[HSE06 + spin-orbit coupling] BaBiO(AsO4) (P-1), holes: Seebeck coefficient (1e+18 cm⁻³ doping, 900 K) = 737 uV/K, Seebeck coefficient (1e+19 cm⁻³ doping, 900 K) = 539 uV/K, Seebeck coefficient (1e+20 cm⁻³ doping, 900 K) = 341 uV/K, Seebeck coefficient (1e+21 cm⁻³ doping, 900 K) = 150 uV/K
[r2SCAN] BaAl2GeS6 (#1): largest component of the Pockels tensor = 4.40 pm/V, maximum electro-optic figure of merit n³r = 46.9 pm/V, largest n³r divided by the dielectric constant along the field = 3.88 pm/V
[r2SCAN] BaZr(AsO4)2 (#12) (remark: has imaginary modes): phonon ω_min (imaginary modes negative) = -43 1/cm, phonon cutoff frequency = 973 1/cm, highest LO phonon frequency at Γ = 958 1/cm
[r2SCAN + spin-orbit coupling] TmP5 (P21/m), holes (remark: The undoped crystal's own electrons and holes change the coefficient by 10 μV/K or more up to 10¹⁹ per cm³ at 600 K and up to 10²⁰ at 900 K, and the second set's often at heavier doping and lower temperature too. Those values, of which some even have their sign reversed, hang on the gap, and on giving electrons and holes the same relaxation time. r2SCAN usually makes a gap too narrow. In the DFT code and without spin-orbit coupling, HSE06 gives these bands a gap of 0.69 eV): maximum PF/τ at 300 K = 5.1 ×10¹⁰ W/(m K² s), maximum PF/τ at 600 K = 16 ×10¹⁰ W/(m K² s), maximum PF/τ at 900 K = 26 ×10¹⁰ W/(m K² s)
[r2SCAN] YCoB2 (#62), at 300 K: κph = 26 W m-1 K-1, κ_lat without phonon-isotope scattering = 26 W m-1 K-1, polycrystalline lattice thermal conductivity (100 nm grain size) = 13 W m-1 K-1, lattice thermal diffusivity = 9.7 mm²/s, volumetric heat capacity at constant volume = 2.68 MJ/(m³ K), heat-capacity-weighted anharmonic phonon linewidth as a percentage of frequency = 0.62
[HSE06 + spin-orbit coupling] AsSeS (#12): intrinsic S(600 K) along the σ_max axis = -613 uV/K, intrinsic S(900 K) along the σ_max axis = -452 uV/K, Seebeck coefficient S of the undoped material at 600 K along the axis of second-highest conductivity = 563 uV/K, Seebeck coefficient S of the undoped material at 900 K along the axis of second-highest conductivity = 440 uV/K, S (undoped, third-best conducting axis, 600 K) = 312 uV/K, S (undoped, third-best conducting axis, 900 K) = 252 uV/K
[r2SCAN and r2SCAN+rVV10] LaAgTeSe (#14): largest ωLO among the polar modes = 189 1/cm
[r2SCAN] TaRuP (Pnma): phonon free energy at 50 K = 42 meV/atom, phonon free energy at 100 K = 39 meV/atom, phonon free energy at 200 K = 24 meV/atom, phonon free energy at 298 K = 0.0 meV/atom, phonon free energy at 600 K = -115 meV/atom, phonon free energy at 1000 K = -326 meV/atom
[r2SCAN+U and HSE06] HfV3O9 (Cc): largest ωLO among the polar modes = 1026 1/cm
[r2SCAN] ABW-type RbAlSiO4: Si–O nearest-neighbor distance = 1.61 Å, Al–O nearest-neighbor distance = 1.73 Å, Rb–O nearest-neighbor distance = 2.90 Å
[r2SCAN+rVV10] MgHgTe2 (#156): nonpolar reference energy per atom above the polar state = 128 meV/atom
[r2SCAN+rVV10] BaSr2CaSe4 (#10), at 300 K: κL ∥ a (within one 100 nm grain) = 3.0 W m-1 K-1, κL along b in a single 100 nm grain = 3.5 W m-1 K-1, phonon thermal conductivity in the c direction inside one 100 nm grain = 3.0 W m-1 K-1
[r2SCAN] Ta4AlC3 MAX phase: λep = 0.55, percentage of the electron-phonon coupling constant λ from the three lowest branches = 13 %, superconducting transition temperature = 2.7 K, anisotropic superconducting transition temperature = 3.0 K, McMillan Tc = 3.2 K, superconducting transition temperature from the Allen–Dynes formula = 3.3 K
[HSE06 + spin-orbit coupling] NbRhSi (Pnma), holes: Seebeck coefficient (1e+18 cm⁻³ doping, 600 K) = 9 uV/K, Seebeck coefficient (1e+19 cm⁻³ doping, 600 K) = 9 uV/K, Seebeck coefficient (1e+20 cm⁻³ doping, 600 K) = 10 uV/K, Seebeck coefficient (1e+21 cm⁻³ doping, 600 K) = 15 uV/K
[r2SCAN] melilite-type Er2Be2GeO7, at 300 K: a-axis phonon thermal conductivity κph = 4.0 W m-1 K-1, κL along b = 4.0 W m-1 K-1, c-axis lattice thermal conductivity = 5.5 W m-1 K-1
[r2SCAN + spin-orbit coupling] RhV3O9 (#15) (remark: The undoped crystal's own electrons and holes change the coefficient by 10 μV/K or more up to 10¹⁹ per cm³ at 900 K, and the second set's often at heavier doping and lower temperature too. Those values, of which some even have their sign reversed, hang on the gap, and on giving electrons and holes the same relaxation time. r2SCAN usually makes a gap too narrow. HSE06 gives these bands a gap of 2.19 eV): 600 K thermoelectric power (TEP) without doping = -476 uV/K, 900 K thermoelectric power (TEP) without doping = -367 uV/K